DFT results

Rb₂PdGeO₄ in P4₂/n by r²SCAN -> density 4.07 g/cm³, energy above competing phases 77 meV/atom, cohesive energy 4.07 eV/atom
MgGeP₂ in Pca2₁, Li substituting for Mg (Li(Mg)) by r2SCAN, against HSE06's band edges -> defect's deepest level, from the nearer band edge 0.22 eV, defect's acceptor level, above the valence-band top 0.22 eV, defect's classical barrier to capture 4.00 eV, peak energy of the acceptor's emission 1.76 eV
GeSi₂O₆ in C2/c by HSE06 -> calculated least direct gap 5.92 eV, calculated band gap with spin-orbit coupling 5.78 eV, density 3.82 g/cm³, energy above competing phases 90 meV/atom
Mg₂₉Ga₂Te₃₂ in P4̄2m by r2SCAN+rVV10 -> formation energy -1.0 eV per atom
CuAl₂₁S₃₂ in P4̄m2 by the study of doping limits (r2SCAN+rVV10, against HSE06's band edges) -> p-type doping limit above the valence-band top 0.98 eV, n-type doping limit below the conduction-band bottom 0.63 eV, lower doping limit 0.63 eV
Ca2HfTiO6 in P21/c by r2SCAN+U -> volume 12 Å³ per atom
SrYbBe₄N₄ in I422 by HSE06 (remark: with spin-orbit coupling) -> energy above competing phases 63 meV/atom
KBe2(BO3)F2 in R32 by r²SCAN -> shear modulus 41 GPa, Young's modulus 97 GPa
Sc₄CO₃ in Pm3̄m by r²SCAN -> density 4.37 g/cm³, energy above competing phases 28 meV/atom, cohesive energy 6.72 eV/atom, states at Fermi level 0.29 per eV per atom
W₅Ge₃ in I4/mcm, (100) facet by r²SCAN -> surface energy 1.5 J/m²
HgZn₄SeS₄ in I4̄ by r2SCAN+rVV10 -> density 5.28 g/cm³, energy above competing phases 43 meV/atom, cohesive energy 3.03 eV/atom
bixbyite In₂O₃ in Ia3̄ by r²SCAN -> electronic permittivity by r2SCAN 4.32 [expt.: electronic permittivity 4.08 (single crystal)]
Cs₃ZnF₅ in I4/mcm, (112) facet by r²SCAN -> surface energy 0.3 J/m²
BiGeSe₂I in P6₃mc by r2SCAN+D4 -> net magnetic moment 0.0 μB per atom
Ac₃SnS₂ in Pmma by r²SCAN -> shear modulus 33 GPa, Young's modulus 84 GPa
ThCuAu₈ in Cmcm by r²SCAN -> volume 18 Å³ per atom
NiSeO₄ in Cmcm, start: HSE06 by spin-polarised G0W0@HSE06 (with r2SCAN+U's spin-orbit coupling added) -> band gap by G0W0 from HSE06 with spin-orbit coupling 5.66 eV, splitting of the conduction edge between the spins by G0W0 from HSE06 with spin-orbit coupling 0.00 eV, margin from the conduction edge up to the lowest empty d level by G0W0 from HSE06 with spin-orbit coupling 0.64 eV
CdV₇F₁₆ in Immm, (101) facet by r2SCAN+U (remark: may be polar) -> surface energy 0.8 J/m²
GeW₁₉O₆₀ in P1 by r2SCAN+U -> volume 13 Å³ per atom
Ta₃W₁₂MoN₂₄ in P6₃/mcm by r²SCAN -> volume 11 Å³ per atom
NaSb₄I₁₂Br₇Cl₂₄ in P1 by rev-vdW-DF2 -> density 3.59 g/cm³
rutile TiO2 in P42/mnm, neutral O vacancy, O-rich by r²SCAN -> formation energy 5.0 eV
InGa3As4 in I-42m, (102) surface by r2SCAN+rVV10 -> ionization potential 5.2 eV
KSc₄O₂N₃ in R3̄m, (0001) facet by r2SCAN+rVV10 -> work function 2.0 eV